{"formula": "the gas-phase dissociative ionization e⁻ + InMeF(dmp) → InMe(dmp) + F⁺ + 2 e⁻", "case": "dmp: 3-dimethylaminopropyl", "xc": "r2SCAN-D4//ωB97X-D3(BJ)", "remark": "not checked against measurements", "thermochemical threshold energy at 0 K [eV]": 22.93}
{"formula": "the gas-phase dissociative ionization e⁻ + SeH(NEtMe) → SeH + NEtMe⁺ (rearranged) + 2 e⁻", "xc": "ωB97M-V//ωB97X-D3(BJ)", "remark": "not checked against measurements", "thermochemical threshold energy at 0 K [eV]": 7.14}
{"formula": "gas-phase dissociative ionization e⁻ + GeH2Et → GeH2 + C2H5⁺ + 2 e⁻", "xc": "PBE0-D3(BJ)//ωB97X-D3(BJ)", "remark": "not checked against measurements", "thermochemical threshold energy at 0 K [eV]": 10.21}
{"formula": "gas-phase ion-pair formation e⁻ + BCl2(NMe2) → BCl(NMe2)⁺ + Cl⁻ + e⁻", "xc": "PBE0-D3(BJ)//ωB97X-D3(BJ)", "remark": "not checked against measurements", "thermochemical threshold energy at 0 K [eV]": 8.05}
{"formula": "gas-phase dissociative ionization e⁻ + InMe(OH2) → In(OH2)⁺ + CH3 + 2 e⁻", "xc": "B2GP-PLYP-D3(BJ)//ωB97X-D3(BJ)", "remark": "not checked against measurements", "thermochemical threshold energy at 0 K [eV]": 7.25}
{"formula": "the gas-phase ion-pair formation e⁻ + BCl3(SMe2) → BCl2(SMe2)⁺ + Cl⁻ + e⁻", "xc": "CCSD(T)//ωB97X-D3(BJ)", "remark": "not checked against measurements", "thermochemical threshold energy at 0 K [eV]": 6.78}
{"formula": "gas-phase dissociative ionization e⁻ + TiF(NMe2) → TiF + NMe2⁺ + 2 e⁻", "xc": "CCSD(T)//ωB97X-D3(BJ)", "remark": "not checked against measurements; a ground state's spin is unsure; the ion is taken intact, though it has a lower isomer", "thermochemical threshold energy at 0 K [eV]": 12.73}
{"formula": "the gas-phase dissociative ionization e⁻ + WO2F2 → WOF2⁺ + O + 2 e⁻", "xc": "ωB97M-V//ωB97X-D3(BJ)", "remark": "not checked against measurements", "thermochemical threshold energy at 0 K [eV]": 16.17}
{"formula": "gas-phase ion-pair formation e⁻ + ZnMe(nPr) → Zn(nPr)⁺ + CH3⁻ + e⁻", "xc": "PBE0-D3(BJ)//ωB97X-D3(BJ)", "remark": "not checked against measurements", "thermochemical threshold energy at 0 K [eV]": 9.89}
{"formula": "gas-phase dissociative ionization e⁻ + NsBu2 → CH3CHNCH(CH3)CH2CH3 + C2H5⁺ + 2 e⁻", "case": "parent molecule: di-sec-butylaminyl radical", "xc": "ωB97M-V//ωB97X-D3(BJ)", "remark": "not checked against measurements", "thermochemical threshold energy at 0 K [eV]": 8.76}
{"formula": "gas-phase DI channel e⁻ + C2H3F → 2e⁻ + C2H3⁺ + F", "case": "parent molecule: fluoroethylene", "xc": "r2SCAN-D4//ωB97X-D3(BJ)", "thermochemical threshold energy at 0 K [eV]": 13.94}
{"formula": "gas-phase dissociative electron attachment e⁻ + Mo(O)EtCl → MoEtCl⁻ (rearranged) + O", "xc": "CCSD(T)//ωB97X-D3(BJ)", "remark": "not checked against measurements; a large triples correction; a ground state's spin is unsure", "thermochemical threshold energy at 0 K [eV]": 5.36}
{"formula": "electron-impact ion-pair formation from gas-phase SiH2FCl giving SiHFCl⁺ and H⁻", "xc": "CCSD(T)//ωB97X-D3(BJ)", "remark": "not checked against measurements", "thermochemical threshold energy at 0 K [eV]": 11.30}
{"formula": "the gas-phase dissociative electron attachment e⁻ + RuO2(OH) → RuO(OH)⁻ + O", "xc": "B2GP-PLYP-D3(BJ)//ωB97X-D3(BJ)", "remark": "not checked against measurements; a ground state's spin is unsure", "thermochemical threshold energy at 0 K [eV]": 3.43}
{"formula": "electron-impact ion-pair formation of Cu⁺ and O⁻ from gas-phase CuO", "xc": "PBE0-D3(BJ)//ωB97X-D3(BJ)", "remark": "not checked against measurements", "thermochemical threshold energy at 0 K [eV]": 9.33}
{"formula": "the gas-phase dissociative electron attachment e⁻ + CHClI2 → CClI2 + H⁻", "xc": "PBE0-D3(BJ)//ωB97X-D3(BJ)", "remark": "not checked against measurements", "thermochemical threshold energy at 0 K [eV]": 3.12}
{"formula": "electron-impact ion-pair formation from gas-phase InClI2 giving InClI⁺ and I⁻", "xc": "r2SCAN-D4//ωB97X-D3(BJ)", "remark": "not checked against measurements", "thermochemical threshold energy at 0 K [eV]": 7.35}
{"formula": "the gas-phase ion-pair formation e⁻ + Ge(OH)(dmap) → Ge(dmap)⁺ + OH⁻ + e⁻", "case": "dmap: 1-dimethylamino-2-propoxo", "xc": "ωB97M-V//ωB97X-D3(BJ)", "remark": "not checked against measurements", "thermochemical threshold energy at 0 K [eV]": 7.89}
{"formula": "gas-phase dissociative ionization e⁻ + Hf(OMe)4(PH3) → Hf(OMe)4⁺ + PH3 + 2 e⁻", "xc": "B2GP-PLYP-D3(BJ)//ωB97X-D3(BJ)", "remark": "not checked against measurements", "thermochemical threshold energy at 0 K [eV]": 9.35}
{"formula": "the gas-phase dissociative ionization e⁻ + CH3C≡CH → CH3CC + H⁺ + 2 e⁻", "case": "parent molecule: propyne", "xc": "r2SCAN-D4//ωB97X-D3(BJ)", "thermochemical threshold energy at 0 K [eV]": 19.17}
{"formula": "the gas-phase ion-pair formation e⁻ + NiO(OH) → Ni(OH)⁺ + O⁻ + e⁻", "xc": "B2GP-PLYP-D3(BJ)//ωB97X-D3(BJ)", "remark": "not checked against measurements", "thermochemical threshold energy at 0 K [eV]": 10.59}
{"formula": "the gas-phase ion-pair formation e⁻ + Ni(EtCp)H → NiH⁺ + EtCp⁻ + e⁻", "xc": "ωB97M-V//ωB97X-D3(BJ)", "remark": "not checked against measurements", "thermochemical threshold energy at 0 K [eV]": 9.59}
{"formula": "gas-phase ion-pair formation e⁻ + Hf(OMe)4(NCMe) → Hf(OMe)3(NCMe)⁺ + OCH3⁻ + e⁻", "case": "NCMe: acetonitrile", "xc": "r2SCAN-D4//ωB97X-D3(BJ)", "remark": "not checked against measurements", "thermochemical threshold energy at 0 K [eV]": 7.27}
{"formula": "dissociative electron attachment to gas-phase TiH2Cl yielding Cl⁻ and TiH2", "xc": "B2GP-PLYP-D3(BJ)//ωB97X-D3(BJ)", "remark": "not checked against measurements", "thermochemical threshold energy at 0 K [eV]": 1.20}
{"formula": "electron-impact ion-pair formation from gas-phase GaCl(OH) yielding GaCl⁺ and OH⁻", "xc": "ωB97M-V//ωB97X-D3(BJ)", "remark": "not checked against measurements", "thermochemical threshold energy at 0 K [eV]": 10.19}
{"formula": "gas-phase dissociative electron attachment e⁻ + PhOMe → C7H7O⁻ (SMILES [CH2]Oc1ccccc1) + H", "case": "parent molecule: anisole", "xc": "B2GP-PLYP-D3(BJ)//ωB97X-D3(BJ)", "remark": "not checked against measurements", "thermochemical threshold energy at 0 K [eV]": 3.59}
{"formula": "the gas-phase dissociative electron attachment e⁻ + Au(OH) → Au⁻ + OH", "xc": "r2SCAN-D4//ωB97X-D3(BJ)", "remark": "not checked against measurements", "thermochemical threshold energy at 0 K [eV]": 0.22}
{"formula": "gas-phase dissociative electron attachment e⁻ + PMe2(OtBu) → PMe2⁻ + OtBu", "xc": "ωB97M-V//ωB97X-D3(BJ)", "remark": "not checked against measurements", "thermochemical threshold energy at 0 K [eV]": 3.10}
{"formula": "the gas-phase dissociative electron attachment e⁻ + CF3CF2CHF2 → C2F5⁻ + CHF2", "case": "parent molecule: 1,1,1,2,2,3,3-heptafluoropropane", "xc": "PBE0-D3(BJ)//ωB97X-D3(BJ)", "remark": "not checked against measurements", "thermochemical threshold energy at 0 K [eV]": 2.03}
{"formula": "gas-phase dissociative electron attachment e⁻ + GaMeCl2 → GaMeCl + Cl⁻", "xc": "B2GP-PLYP-D3(BJ)//ωB97X-D3(BJ)", "remark": "not checked against measurements", "thermochemical threshold energy at 0 K [eV]": 0.85}
{"formula": "gas-phase dissociative ionization e⁻ + Si(NMe2)(OEt) → Si(OEt) + NMe2⁺ + 2 e⁻", "xc": "ωB97M-V//ωB97X-D3(BJ)", "remark": "not checked against measurements; a ground state's spin is unsure; the ion is taken intact, though it has a lower isomer", "thermochemical threshold energy at 0 K [eV]": 12.82}
{"formula": "gas-phase dissociative ionization e⁻ + CH3CF=CH2 → CH2=CF⁺ + CH3 + 2 e⁻", "case": "parent molecule: 2-fluoropropene", "xc": "r2SCAN-D4//ωB97X-D3(BJ)", "thermochemical threshold energy at 0 K [eV]": 13.06}